Calculated properties

Compound	System	Theory	Average cobalt–phosphorus bond length [angstrom]	Average cobalt–carbon bond length [angstrom]	Shortest intermolecular C···H distance [angstrom]	Shortest intermolecular P···H distance [angstrom]	Shortest H···H contact between neighboring molecules [angstrom]
solid Co(C8H12P)(C8H12) (C8H12P has SMILES Cc1[p-]c(C)c(C)c1C, C8H12 has SMILES CC1=C(C)C(C)=C1C)	molecular crystal, space group P21/c, 4 formula units per primitive cell	rev-vdW-DF2	2.273	2.021	2.51	3.04	2.41